Simulation summary

optB88-vdW//r²SCAN+rVV10 predicts that the reaction GeCl4 → GeCl3* + Cl* on amorphous HfO2 with 6.7 OH per nm² (1.19 nm² cell) (remark: not checked against measurements; one patch of a glass that a learned potential made) has a reaction energy to the adsorbed products, relative to the separated reactants of -1.29 eV.
optB88-vdW//r²SCAN+rVV10 predicts that the reaction [C3H7O]* + MoO2Cl2 → Cl* + [C3H7O]MoO2Cl at a full inhibitor layer of isopropanol (bound by iPrOH → C3H7O* + ½ H2; 5.0 per nm²) on bare (100) face of TiN (1.78 nm² cell) (remark: not checked against measurements) has a reaction energy from the separated reactants to the separated products of 0.21 eV.
transition-state theory on rev-vdW-DF2//r²SCAN+rVV10 gives tetrakis(dimethylamido)hafnium adsorbed on a full inhibitor layer of octylphosphonic acid (bound by OctPO3H2 + OH* → PC8H18O3* + H2O; 4.1 per nm²), less one molecule per cell, on amorphous SiO2 with 4.1 OH per nm² (1.45 nm² cell, gas at 10 Pa) (remark: not checked against measurements; one patch of a glass that a learned potential made; the reference layer relaxed to a lower form; the slab has a lower form; with estimated vibrations) a log10(equilibrium coverage) of the molecularly adsorbed species at 250 °C, as a fraction of sites and with reactions neglected of -9.2.
transition-state theory on optB88-vdW//r²SCAN+rVV10 predicts that the reaction [C2H6N]* + WF6 → F* + [C2H6N]WF5 at a full inhibitor layer of bis(dimethylamino)dimethylsilane (bound by SiMe2(NMe2)2 → SiC4H12N* + C2H6N*; 1.3 per nm²) on pristine W(110) (1.48 nm² cell, gas at 10 Pa) (remark: not checked against measurements; a lower path may exist; an unconfirmed saddle; other bonds change too; with estimated vibrations) has an activation energy for reaction out of the adsorbed state from the Arrhenius equation at 400 °C of 0.36 eV, a log10 of the rate constant from the adsorbed state in s⁻¹ at 400 °C of 10.6, a log10 of the backward rate constant (s⁻¹) at 400 °C of 10.2 and a log10 of the reaction probability per surface collision at 400 °C of -3.1.